Computed values

With r2SCAN meta-GGA, we obtain for barium calcium ruthenium oxide (Ba2CaRuO6) [Fm-3m] (remark: not the ground state) an average volume per atom of 15 Å³ per atom. Calculations on Bi substituting for Sn in SnS2 [I-42d] (1 in 10) with SCAN+rVV10 (remark: doubtful: it includes the strain energy of another functional's geometry) yield a ΔE_sub of 1.8 eV.